DFT results

formula; symmetry; method; optimal orientation-averaged p-type S²σ from a model fitted to full e-ph matrix elements [μW/(cm K²)]; highest direction-averaged electron power factor (PF), modelled by a fit to full matrix elements [μW/(cm K²)]
Cs2Ag2HfS4; No. 21; a model fitted to full electron-phonon transport (PBEsol, on bands fitted to HSE06's, with spin-orbit coupling); 4.2; 5.3